Simulation summary

Formula; Case; Theory; Remark; Result
amorphous phase of InGaZnO4 (3 K/ps quench); Zn atom (bonded to 5 O at 1.89 to 2.33 Å), melt-quench model no. 1, without defects; LAK on r²SCAN geometries; "such values missed their lab check; a learned potential made the glass; the sign means little, as η is near 1"; zinc-67 quadrupolar coupling C_Q -28.1 MHz
amorphous Ga-Zn oxide (Ga:Zn = 5:1); "O atom (bonded to 3 Ga; 2.89 Å from the defect) at an O vacancy holding one H (charge -1; as H on metal; the missing O was bonded to 3 Ga; nearest metals Ga at 1.5 Å, Ga at 1.7 Å, Ga at 1.9 Å, Ga at 3.3 Å and Ga at 3.5 Å)"; HSE06 on r²SCAN geometries; "such values missed their lab check; a learned potential made the glass; metals trap two of the electrons, and in HSE06 such forms are almost never as stable as charge +1"; ¹⁷O C_Q 5.01 MHz
bare Cu(111) slab; reaction imidazole → C3H3N2* + H* (by C-H scission), A = 0.88 nm² per cell; r²SCAN+rVV10; not checked against measurements; reaction energy to the adsorbed products, relative to the separated reactants -1.01 eV
zinc-blende Si0.5Ge0.5; Co interstitial, ordered alloy, ground-state structure in each charge state; DD-r²SCAN; not checked against measurements; "relaxation volume for q = +1, E_F at the VBM 5.1 Å3; relaxation volume of the defect with charge +1, electron chemical potential at the CBM 2.5 Å3; rate of change of the formation energy with equibiaxial tensile strain in (001), charge +1, Fermi level at the top of the valence band -36 meV/%; formation energy strain slope, uniaxial tension ∥ [110], q = +1, E_F − E_VBM = 0 -17 meV/%"